DFT results

* NH2 adsorbed on Si(111), with one H on each top Si atom, coverage 0.87 per nm², reacted: NH3 (with H from the surface, on Si): r2SCAN+rVV10 (remark: not checked against measurements; electrons probably enter the slab's conduction band, so it's sensitive to the cell and method; other products may be lower) reactive adsorption energy from the gas (negative if exothermic) -1.73 eV
* RP-structured Ba3Ti2O7, (001) film at 0% biaxial strain, space group Fmm2, the ideal Ruddlesden-Popper cell's axes a ≤ b: GGA-PBEsol (remark: not checked against measurements) lattice constant a 3.995 Å, lattice constant b 3.995 Å, lattice constant c 21.102 Å, volume per formula unit 168.36 Å³, mean bond angle at the anions that join octahedra 175.4 degrees
* amorphous In-Ga-O with In:Ga = 1:1, O atom (of a hydroxyl; neighbours Ga at 1.85 Å (which has 4 O), In at 2.14 Å (3 O); H at 0.992 Å; 0.99 Å from the defect) at interstitial H (charge -1; as a hydroxyl; nearest metals Ga at 2.3 Å, In at 2.5 Å, In at 2.8 Å, In at 3.1 Å and In at 3.4 Å): HSE06 ΔSCF on r2SCAN geometries (remark: a learned potential made the glass; metals trap two of the electrons, and in HSE06 such forms are almost never as stable as charge +1; includes a lasting rearrangement of the glass; without the cell's charged background, about 0.2 eV higher per unit of positive charge) core-level O 1s binding-energy shift (relative to its element's mean in the defect-free film) 0.91 eV
* sapphire (aluminum oxide), Cu in an interstitial position complexed with a substitutional N impurity at the O site, minimum-energy configuration at every charge state: HSE (remark: not checked against measurements) lowest principal value of the elastic dipole (positive if it expands the crystal) (charge 0) 16.0 eV, middle principal value of the elastic dipole (positive if it expands the crystal) (charge 0) 17.9 eV, highest principal value of the elastic dipole (positive if it expands the crystal) (charge 0) 25.8 eV
* O vacancy near the interfaces of Hf0.5Zr0.5O2 over SiO2 on Si(001), 3.7 Å into the amorphous Hf0.5Zr0.5O2 from interface 3, the second interface of SiO2 with Hf0.5Zr0.5O2, at a site bonded to 2 Hf + 1 Zr: r²SCAN (remark: one site in one model; a lower structure may be missing; the same calculation in HSE06 missed its lab check) transition level above valence band of Si (+2/0) 0.35 eV
* α-quartz silicon dioxide [#154], Fe in an interstitial position, charge +1, spin 3/2, about C2 symmetry, nucleus: O with 2 Si at 1.65 Å and 1 Fe at 2.11 Å, 2.11 Å from the atom with the most spin, mean of 2 alike: DD-PBE0 on HSE06 geometries isotropic ¹⁷O hyperfine coupling a -6.18 MHz, axial ¹⁷O hyperfine coupling b (A∥ = a + 2b) -1.18 MHz, quadrupole coupling eQVzz/h of ¹⁷O -5.15 MHz, net spin on the atom (in its Voronoi cell) 0.026 electrons
* amorphous indium gallium zinc oxide with an atomic ratio of In:Ga:Zn = 1:1:4, Zn atom (bonded to 4 O; 2.79 Å from the defect) at an O vacancy (charge 0; the missing O was bonded to 4 Zn; nearest metals Zn at 1.7 Å, Zn at 1.8 Å, Zn at 2.0 Å, Zn at 2.1 Å and Zn at 2.8 Å): r²SCAN (remark: such values missed their lab check; a learned potential made the glass) quadrupole coupling C_Q of ⁶⁷Zn 16.3 MHz, field-gradient asymmetry η 0.52
* silicon oxycarbide (amorphous, 9 at% C, 0 at% H, model formula Si42C10O64), one CH4 molecule, at the bottleneck of one simulation cell, within a ring of 9 Si and 9 O, centered 2.44 Å from the nearest atom of the unperturbed glass, shortest contact H···O 2.21 Å: r2SCAN+rVV10 (remark: not checked against measurements; the glass is a bond-switching model) barrier to permeation (highest point of the easiest path through the glass, relative to the free gas) 0.61 eV, barrier to diffusion (highest point of the easiest path through the glass, relative to the lowest site) 0.95 eV, zero-point correction to the barrier to permeation 0.12 eV
* TiO2 (anatase, 16 f.u.) with Ti partially replaced by 1 Al and 1 Ta, lowest-energy configuration found, zero stress, space group Pmm2, ideal anatase axes a ≤ b: r2SCAN+rVV10 (remark: this method missed its lab check) soft-mode frequency along a 253 cm-1, soft-mode frequency along b 204 cm-1, soft-mode frequency along c 322 cm-1, soft-mode share of the ionic permittivity along a 0.65, soft-mode share of the ionic permittivity along b 0.28, soft-mode share of the ionic permittivity along c 0.13
* Ta(110) (clean surface), ordered monolayer of the thiol C12H26S (R-SH → RS* + ½ H2, R = dodecyl), Γ = 5.21 molecules nm⁻², 2/cell: rev-vdW-DF2 (remark: this kind of calculation missed its lab check; such changes were mostly too negative) change in work function on coating -2.39 eV
* gas-phase dissociation Se(vinyl)2 → Se(vinyl) + C2H3: B2GP-PLYP-D3(BJ)//ωB97X-D3(BJ) (remark: not checked against measurements) bond dissociation energy at 0 K 3.04 eV
* amorphous InGaZnO4 (cooled at 270 K/ps), In atom (with a share of the trapped electrons; neighbours O at 2.16, 2.19 and 2.19 Å; nearest metal In at 2.85 Å; 2.6 Å from the defect) at interstitial H (charge -1; as a hydroxyl; nearest metals Ga at 2.2 Å, In at 2.6 Å, In at 2.6 Å, Zn at 2.9 Å and In at 3.4 Å): r²SCAN (remark: a learned potential made the glass; it may ionize in a larger cell; metals trap two of the electrons, and in HSE06 such forms are almost never as stable as charge +1) gain of s electrons in the atom's sphere (relative to the same atom without the defect) 0.26
* elementary step CHCC* + * → CH* + C2* on W(110): rev-vdW-DF2 C-C distance in the transition state (breaking bond) 1.90 Å, magnitude of the transition state's imaginary frequency (rigid slab) 427 cm-1, net Bader charge on the adsorbate in the transition state -2.14 e, zero-point correction to the forward barrier -0.05 eV
* surface reaction CH3OH(ad) → CH2OH(ad) + H(ad) on ethylbenzene-modified Mo(110) (1.7 molecules nm⁻²), 1.75 nm² cell, PhEt: ethylbenzene: harmonic transition-state theory on RPBE//rev-vdW-DF2 (remark: the search may have missed a lower arrangement of the layer; the reactant is unbound in this method, so this means little) log10 of the forward rate constant in s⁻¹ (200 °C) 4.3, log10 of the forward rate constant in s⁻¹ (300 °C) 5.6, log10 of the forward rate constant in s⁻¹ (400 °C) 6.6
* gaseous Ge(dmap)2, dmap: 1-dimethylamino-2-propoxo: ωB97M-V//PBE0-D3(BJ) ground-state spin multiplicity 1
* P42/nmc tetragonal Hf0.5Zr0.5O2:N (3.12% of anion sites) with charge-compensating V_O (1.56% of O sites), polar-phase (001) in-plane lattice, ε_∥ = 0%, this phase in its lowest-energy epitaxial orientation, single quasirandom Hf16Zr16O61N2 supercell: r²SCAN (remark: not checked against measurements; the tetragonal cell is distorted, and is tetragonal only on average) shortest edge of the pseudocubic cell 5.053 Å, middle edge of the pseudocubic cell 5.099 Å, longest edge of the pseudocubic cell 5.262 Å